Calculated properties

[HSE06] InGa3As2Sb2 in Cmm2, neutral As-on-Sb antisite, 32-atom cell, from the pure elements (remark: doubtful: it includes the strain energy of another functional's geometry): defect formation energy = -0.42 eV
[N12] Ti6GeSi2 in P31m, neutral vacancy on the Ge sublattice, vs. pure elements, 54 atoms/cell (remark: doubtful: it includes the strain energy of another functional's geometry): defect formation energy = 3.40 eV
[rMS-RPBEl] La3P2S in P-3m1, neutral vacancy on the P sublattice, vs. pure elements, 54 atoms/cell (remark: doubtful: it includes the strain energy of another functional's geometry): defect formation energy = 3.79 eV
[vdW-DF-cx] Sr2Rh3CuGa4 in P-4m2, neutral H interstitial, 30-atom cell, from the pure elements (remark: doubtful: it includes the strain energy of another functional's geometry): defect formation energy = -0.02 eV
[PBEsol] In2Ga4AlSb7 in Imm2, neutral vacancy on the Sb sublattice (next to 1 Al and 3 Ga), vs. pure elements, 28 atoms/cell: defect formation energy = 2.59 eV
[BEEF-vdW] Pd3Au7 in C2/m, neutral vacancy on the Pd sublattice (next to 10 Au and 2 Pd), 30-atom simulation cell, Au-rich chemical potentials (remark: doubtful: it includes the strain energy of another functional's geometry): defect formation energy = 0.44 eV
[r²SCAN] K2YScTe4 in P2/m, neutral vacancy on the Y sublattice, vs. pure elements, 32 atoms/cell: defect formation energy = 7.18 eV
[r²SCAN] La3Al4Si6 in P-3m1, neutral vacancy on the La sublattice (12-fold site), vs. pure elements, 52 atoms/cell (remark: doubtful): defect formation energy = 4.00 eV